Calculated properties

When interstitial H paired with Ru substituting for Mo in Mo (molybdenum) [#229] (108-site supercell, 1.75 Å apart, sharing 2 host neighbours, H beside 3 Mo) is calculated with PBEsol on rescaled r2SCAN geometries (remark: not checked against measurements), the E_bind (> 0 attractive, < 0 repulsive) is 0.126 eV.

When a single Cs adatom on free-standing graphene with a divacancy whose reconstruction gives three five-membered and three seven-membered rings is calculated with r2SCAN+rVV10 (remark: this method missed its lab check), the adsorption energy at the most stable site, relative to the isolated atom (positive = bound) is 2.91 eV, the ETS − E_free atom for penetration through the sheet is 11.48 eV, the relative energy of the deepest site (zero: Cs atom in its bulk) is -2.13 eV, the ΔETS for passing through the sheet (ref. bulk Cs) is 12.26 eV, the energy at the most stable site relative to an adatom on the pristine sheet is -1.16 eV and the saddle-point energy for permeation through the sheet, relative to an adatom on the pristine sheet is 13.23 eV.

When one Cs atom on a free-standing 1H-MoSe2 sheet with an isolated Mo vacancy is calculated with rev-vdW-DF2 on r2SCAN+rVV10 geometries (remark: the same calculation in r2SCAN+rVV10 missed its lab check), the adsorption energy at the most stable site, relative to the isolated atom (positive = bound) is 2.81 eV, the ETS − E_free atom for penetration through the sheet is 1.64 eV, the energy at the most stable site relative to an adatom on the pristine sheet is -1.34 eV and the saddle-point energy for permeation through the sheet, relative to an adatom on the pristine sheet is 3.12 eV.

We ran HSE06+rVV10 on r2SCAN+rVV10 geometries on one Pb atom on a free-standing 1H-WSe2 sheet with a WSe3 vacancy complex cut from the top side, three Se neighbours of the missing W being absent (remark: the same calculation in r2SCAN+rVV10 missed its lab check) and found that its adsorption energy at the most stable site, relative to the isolated atom (positive = bound) is 3.34 eV, its ETS − E_free atom for penetration through the sheet is -2.08 eV, its energy at the most stable site relative to an adatom on the pristine sheet is -2.39 eV and its saddle-point energy for permeation through the sheet, relative to an adatom on the pristine sheet is -1.13 eV.

When one yttrium atom on free-standing monolayer 1H-MoTe2 with oxygen in place of one tellurium of the upper face is calculated with HSE06+rVV10 on r2SCAN+rVV10 geometries (remark: the same calculation in r2SCAN+rVV10 missed its lab check; at its deepest site the atom has taken the place of one Mo, which it pushed off), the adsorption energy at the most stable site, relative to the isolated atom (positive = bound) is 5.49 eV and the energy at the most stable site relative to an adatom on the pristine sheet is -3.48 eV.

We ran r2SCAN on the C-O pair (C off-centre on a vacant Ni site and O off-centre on a vacant Ni site) in NiAl [Pm-3m] (CsCl type structure, 108-site supercell, 2.79 Å apart, on lattice sites 4.05 Å apart, sharing 2 host neighbours, C beside 1 Ni and 4 Al, O beside 4 Al and 1 Ni) (remark: not checked against measurements; the lone C has another site of nearly the same energy; may include binding to the vacancies beside the guests) and found that its E_bind (> 0 attractive, < 0 repulsive) is 0.458 eV.

We ran PBEsol on rescaled r2SCAN geometries on the Ge-O pair (Ge on Cu's site and interstitial O) in Cu [Fm-3m] (108-site supercell, 3.23 Å apart, sharing 3 host neighbours, O beside 6 Cu) (remark: not checked against measurements; may not be converged with the k-mesh) and found that its E_bind (> 0 attractive, < 0 repulsive) is -0.011 eV.

When interstitial C paired with interstitial H in Rh (rhodium) [#225] (108-site supercell, 3.98 Å apart, sharing 1 host neighbour, C beside 6 Rh, H beside 6 Rh) is calculated with PBEsol on rescaled r2SCAN geometries (remark: not checked against measurements), the E_bind (> 0 attractive, < 0 repulsive) is -0.061 eV.

We ran RPBE on rescaled r2SCAN geometries on the Cu_Al–F_Al pair (with F off-center) in Al (aluminum) [#225] (108-site supercell, 4.26 Å apart, on lattice sites 2.82 Å apart, sharing no host neighbours, F beside 3 Al) (remark: the same calculation in r2SCAN missed its lab check on indium's pairs in Cu and Ag; may include binding to the vacancy beside F; may not be converged with the k-mesh) and found that its E_bind (> 0 attractive, < 0 repulsive) is -0.001 eV.

We ran r2SCAN+rVV10 on one H atom on suspended 1H-WSe2 monolayer with a closest-spaced top–bottom pair of Se vacancies (remark: barely checked against measurements) and found that its adsorption energy at the most favorable site (isolated-atom reference, positive if exothermic) is 2.53 eV and its adsorption energy vs ½ H2 at the lowest-energy site is -0.20 eV.

We ran HSE06+rVV10 on r2SCAN+rVV10 geometries on one zirconium atom on free-standing monolayer 1H-MoSe2 with oxygen in place of one selenium of the upper face (remark: the same calculation in r2SCAN+rVV10 missed its lab check; a lower state that displaces an atom of the sheet isn't counted) and found that its adsorption energy at the most stable site, relative to the isolated atom (positive = bound) is 4.67 eV and its energy at the most stable site relative to an adatom on the pristine sheet is -2.09 eV.

We ran r2SCAN on the Pt_Ni–O_Ni pair (with O off-center) in NiSi (nickel monosilicide) [#62] (MnP type structure, 96-site supercell, 3.42 Å apart, on lattice sites 3.34 Å apart, sharing 1 host neighbour, O beside 3 Si) (remark: not checked against measurements; may include binding to the vacancy beside O; the interaction reaches far, so further shells and periodic images may matter) and found that its E_bind (> 0 attractive, < 0 repulsive) is 0.152 eV.

When one niobium atom on an unsupported 1T-HfS2 monolayer with two sulfur vacancies, one on each side, at the closest possible distance is calculated with r2SCAN+rVV10 (remark: this method missed its lab check), the adsorption energy at the most stable site, relative to the isolated atom (positive = bound) is 5.28 eV, the ETS − E_free atom for penetration through the sheet is -3.16 eV, the relative energy of the deepest site (zero: Nb atom in its bulk) is 1.48 eV, the ΔETS for passing through the sheet (ref. bulk Nb) is 3.60 eV, the energy at the most stable site relative to an adatom on the pristine sheet is -0.84 eV and the saddle-point energy for permeation through the sheet, relative to an adatom on the pristine sheet is 1.28 eV.

When a single Sn atom adsorbed on a free-standing 1H-MoS2 monolayer containing one substitutional Re at one Mo site is calculated with r2SCAN+rVV10 (remark: this method missed its lab check; a lower state that displaces an atom of the sheet isn't counted), the adsorption energy at the most stable site, relative to the isolated atom (positive = bound) is 1.24 eV, the relative energy of the deepest site (zero: Sn atom in its bulk) is 2.15 eV and the energy at the most stable site relative to an adatom on the pristine sheet is -0.05 eV.

We ran r2SCAN on the Ti-O pair (Ti on Co's site and interstitial O) in Co [Fm-3m] (108-site supercell, 3.96 Å apart, sharing 1 host neighbour, O beside 6 Co, antiparallel moments) (remark: not checked against measurements; r2SCAN overstates cobalt's moment) and found that its E_bind (> 0 attractive, < 0 repulsive) is -0.020 eV.

When the Ti-C pair (Ti on Al's site and interstitial C) in RuAl [Pm-3m] (CsCl type structure, 108-site supercell, 3.39 Å apart, sharing 2 host neighbours, C beside 2 Al and 4 Ru) is calculated with r2SCAN (remark: not checked against measurements), the E_bind (> 0 attractive, < 0 repulsive) is -0.007 eV.

When the F-O pair (F off-centre on a vacant Ru site and interstitial O) in Ru [P63/mmc] (96-site supercell, 2.15 Å apart, sharing no host neighbours, F beside 3 Ru, O beside 3 Ru) is calculated with r2SCAN (remark: not checked against measurements; may include binding to the vacancy beside F; the interaction reaches far, so further shells and periodic images may matter), the E_bind (> 0 attractive, < 0 repulsive) is 2.151 eV.

When one Ca atom on free-standing monolayer 1H-MoSe2 with a vacancy of one Mo and three of its Se neighbours (cut from the upper face) is calculated with r2SCAN+rVV10 (remark: this method missed its lab check), the adsorption energy at the most stable site, relative to the isolated atom (positive = bound) is 4.33 eV, the relative energy of the deepest site (zero: Ca atom in its bulk) is -2.10 eV and the energy at the most stable site relative to an adatom on the pristine sheet is -2.91 eV.

We ran RPBE on r2SCAN+rVV10 geometries on V/1H-MoSe2 free-standing monolayer with a four-Se vacancy cluster made of two adjacent empty columns (one V atom) (remark: the same calculation in r2SCAN+rVV10 missed its lab check) and found that its adsorption energy at the most stable site, relative to the isolated atom (positive = bound) is 4.24 eV, its ETS − E_free atom for penetration through the sheet is -3.57 eV, its energy at the most stable site relative to an adatom on the pristine sheet is -2.68 eV and its saddle-point energy for permeation through the sheet, relative to an adatom on the pristine sheet is -2.01 eV.

We ran RPBE on rescaled r2SCAN geometries on interstitial C paired with interstitial O in W (tungsten) [#229] (108-site supercell, 2.24 Å apart, sharing 1 host neighbour, C beside 4 W, O beside 4 W) (remark: not checked against measurements; the interaction reaches far, so further shells and periodic images may matter) and found that its E_bind (> 0 attractive, < 0 repulsive) is -0.677 eV.

When a single Sr atom on free-standing graphene with a divacancy co-doped by N and O alternating over its 4 rim sites is calculated with r2SCAN+rVV10 (remark: this method missed its lab check), the adsorption energy at the most stable site, relative to the isolated atom (positive = bound) is 4.04 eV, the ETS − E_free atom for penetration through the sheet is -2.10 eV, the relative energy of the deepest site (zero: Sr atom in its bulk) is -2.06 eV, the ΔETS for passing through the sheet (ref. bulk Sr) is -0.12 eV, the energy at the most stable site relative to an adatom on the pristine sheet is -2.79 eV and the saddle-point energy for permeation through the sheet, relative to an adatom on the pristine sheet is -0.85 eV.

When an isolated Li atom on suspended defect-free single-layer 2H-WSe2, strained 6% biaxially in tension is calculated with HSE06+rVV10 on r2SCAN+rVV10 geometries (remark: the same calculation in r2SCAN+rVV10 missed its lab check), the adsorption energy at the most stable site, relative to the isolated atom (positive = bound) is 2.15 eV and the ETS − E_free atom for penetration through the sheet is -0.17 eV.

When an isolated Cr atom on suspended defect-free single-layer 2H-WSe2, strained 4% biaxially in tension is calculated with r2SCAN+rVV10 (remark: this method missed its lab check), the adsorption energy at the most stable site, relative to the isolated atom (positive = bound) is 1.17 eV and the relative energy of the deepest site (zero: Cr atom in its bulk) is 2.58 eV.

When one Zr atom on free-standing monolayer h-BN with a 21.8° tilt boundary of pentagons and heptagons, with N-N bonds is calculated with rev-vdW-DF2 on r2SCAN+rVV10 geometries (remark: the same calculation in r2SCAN+rVV10 missed its lab check), the adsorption energy at the most stable site, relative to the isolated atom (positive = bound) is 4.62 eV and the energy at the most stable site relative to an adatom on the pristine sheet is -3.53 eV.